Crystal & Space group & System & Functional & Remark & Result \\
\hline
FePt2Zn & P4/mmm & Cr substituting for Fe, 1 in 8 & DFT-PBEsol & doubtful & density of electronic states g(E) within roughly 0.4 eV on either side of the Fermi level 0.534 states/eV per atom; spin polarization P close to the Fermi level -41.96 %; net spin magnetic moment per cell 20.95 μ_B; highest spin magnetic moment among all atomic sites 3.024 μ_B \\
UGe$_{3}$ & Pm$\bar{3}$m & - & DFT-HSE06 & - & density of electronic states g(E) within roughly 0.2 eV on either side of the Fermi level 0.629 states/eV per atom; mean Fermi velocity ⟨v$_{F}$⟩ 4.523 10⁵ m/s \\
K3ReH6 & Fm-3m & - & DFT-PBEsol & - & magnetization M 0.2 Bohr magnetons per atom \\
RbMgCrBr6 & - & (11-20) film, about 10 Å thick, with I for the outermost Br & DFT-HSE06 & - & calculated band-gap energy 1.8 eV \\
Cs$_{4}$RuO$_{4}$ & C2/m & - & BEEF-vdW & - & highest spin magnetic moment among all atomic sites 1.277 μ_B \\
Nb2MoAl3N6 & P3m1 & neutral H interstitial, 48-atom cell & r2SCAN+rVV10 & doubtful: the cells may differ in a second way, such as a distortion that only some of them made, so their differences needn't come from the stated change & density of electronic states g(E) within roughly 0.4 eV on either side of the Fermi level 0.345 states/eV per atom \\
Ga$_{2}$S$_{2}$Se & I4$_{1}$md & neutral sulfur monovacancy, 40-atom cell & HISS & - & calculated widest band gap in the vicinity of the Fermi level 3.155 eV; calculated energy gap between occupied and unoccupied states 3.155 eV \\
zircon-type ScVO$_{4}$ & I4$_{1}$/amd & lithium substitutional on scandium, 1 in 6 & DFT-PBEsol & doubtful: the moment doesn't fit the electron count, so bands are partly filled on this k-mesh & net spin magnetic moment per cell 0.922 μ_B; highest spin magnetic moment among all atomic sites 0.065 μ_B \\
CsTlTe & P3m1 & - & DFT-HSE06 & - & a 5.056 angstrom; unit-cell edge length c 6.403 angstrom; crystallographic density D$_{x}$ 5.446 g cm⁻³; average distance from each atom to its closest neighbor 3.395 angstrom; minimum interatomic distance 3.219 angstrom \\
CaNi5In & C2/m & Ag substituting for Ni (6-fold site), 1 in 30 & DFT-r2SCAN & - & a 8.398 angstrom; cell length b 4.852 angstrom; unit-cell edge length c 10.24 angstrom; average distance from the impurity site to the 6 nearest atoms 2.542 angstrom; relative change in volume per atom 1.310 % \\
SrLaAg$_{2}$Ge$_{2}$ & P$\bar{3}$m1 & - & DFT-PBEsol & - & heat of formation -0.6 eV per atom \\
ScIn$_{2}$N$_{3}$ & Immm & - & DFT-PBEsol & - & K$_{0}$ 189 GPa \\
PtNi4Cu4 & I4/mmm & - & MACE-MPA-0 (machine-learned potential) & - & lowest optical-branch frequency at the BZ center (negative for an imaginary mode) 118.6 cm-1 \\
ZnBi2F12 & P-1 & - & rVV10 & - & heat of formation -2.0 eV per atom \\
Ta$_{3}$Ni$_{2}$(110) surface & I4/mmm & 6.7 Å film & DFT-HSE06 & doubtful: it includes the strain energy of another functional's geometry & surface energy per unit area 2.7 J/m² \\
AlN & Fm-3m & Se substituting for Al, 1 in 27 & revTPSS & - & net spin magnetic moment per cell 0.996 μ_B; highest spin magnetic moment among all atomic sites 0.387 μ_B \\
Mg2Cd3S3Te2 & R3m & (11-20) surface, 6.4 Å film & sX-LDA & - & calculated minimum vertical band gap 2.177 eV \\
In6GaP4As3 & P1 & - & DFT-HSE06 & - & calculated widest band gap in the vicinity of the Fermi level 0.968 eV; calculated energy gap between occupied and unoccupied states 0.968 eV \\
TaRh$_{2}$Ga(110) surface & P4/mmm & 8.1 Å film & DFT (LDA) & - & vacuum work function 4.8 eV \\
Hf$_{2}$FeCu & Fm$\bar{3}$m & neutral copper on the hafnium site, 32-atom cell & DFT-r2SCAN & - & mean outward relaxation of the nearest neighbours around the defect -0.013 angstrom; max. displacement of host atoms 0.074 angstrom \\
CrSi(100) surface & P4/nmm & 10.5 Å film & r2SCAN+SOC & doubtful & surface energy per unit area 2.2 J/m² \\
IrCu(100) surface & C2/m & 10.7 Å film & vdW-DF & - & calculated band-gap energy 0.0 eV \\
Bi$_{2}$O$_{2}$BrI & - & neutral bismuth on the iodine site in a sheet, 24-atom cell & DFT-HSE06 & doubtful: the run may have ended in a false, metastable or unconverged electronic or spin state & vacuum work function 5.7 eV \\
Co2ZnSi & Fm-3m & (110) surface, 5.9 Å film & vdW-DF3-opt2 & - & vacuum work function 5.2 eV \\
Fe$_{3}$PtNi$_{4}$ & Cmmm & - & DFT-r2SCAN & - & K$_{0}$ 211 GPa \\
Ni3Sn-type Ti$_{3}$In & - & sodium substitutional on titanium, 1 in 18 & N12 & - & density of electronic states g(E) within roughly 0.4 eV on either side of the Fermi level 1.356 states/eV per atom \\
Sc$_{6}$PtCu$_{5}$ & Cmmm & neutral hydrogen interstitial, 36-atom cell, from the pure elements & DFT-PBEsol & - & formation energy -0.5 eV \\
Ba$_{4}$PdZn$_{3}$ & Pmm2 & mercury substitutional on zinc (site 3 of 3), 1 in 12 & PET-OMat-S (machine-learned potential) & - & ΔE$_{sub}$ -0.6 eV \\
MnFe$_{8}$Pt$_{2}$Pd & Pm & neutral nitrogen interstitial, 24-atom cell, from the pure elements & DFT-HSE06 & not the ground state; doubtful: it includes the strain energy of another functional's geometry & formation energy 1.0 eV \\
BaMnS2O8 & P321 & neutral Li interstitial, 36-atom cell & BEEF-vdW & - & calculated widest band gap in the vicinity of the Fermi level 2.702 eV; calculated energy gap between occupied and unoccupied states 0.000 eV \\
HgCoC$_{4}$N$_{4}$S$_{4}$ & I$\bar{4}$ & boron substitutional on carbon, 25% B & TASK & - & net spin magnetic moment per cell 4.001 μ_B; highest spin magnetic moment among all atomic sites 2.905 μ_B \\
IrAl$_{2}$O$_{6}$ & P4$_{2}$/mnm & zinc substitutional on aluminum, 1 in 8 & DFT-PBEsol & - & ΔE$_{sub}$ 5.4 eV \\